DFT results

The reaction Mo(MeCp)(CO)2(NO) → Mo(MeCp)(CO)(NO)* + CO (Mo(MeCp)(CO)2(NO) = dicarbonyl(methylcyclopentadienyl)(nitrosyl)molybdenum) at a full inhibitor layer of (dimethylamino)trimethylsilane (bound by SiMe3(NMe2) + H* → SiC3H9* + C2H7N; 2.8 per nm²), less one molecule per cell, on amorphous SiO2 with 4.1×10¹⁴ OH/cm² (simulation cell cross-section 1.45 nm²) was studied in r²SCAN+rVV10 (remark: an unconfirmed saddle; one patch of a glass that a learned potential made; the slab has a lower form), where its reacting Mo-O distance at the transition state equals 2.53 Å and its reacting Mo-C distance at the transition state equals 2.96 Å.